Computed values

PBEsol gives ordered Ta0.5Nb0.5P in Cm a cell length a of 11.77 angstrom, a cell length b of 3.310 angstrom, a unit-cell edge length c of 6.637 angstrom, a mass density of 8.990 g/cc, a ⟨d_NN⟩ of 2.515 angstrom and a β (conventional cell) of 106.4 deg.
PBE predicts that a manganese dopant on a titanium site (Mn_Ti) in TiNb2CN2 in P-3m1 (site fraction 1/4) has a cell length a of 3.111 angstrom, a unit-cell edge length c of 7.609 angstrom, an average bond length at the dopant site (6 nearest neighbors) of 2.195 angstrom and a ΔV_atom/V_atom of 0.441 %.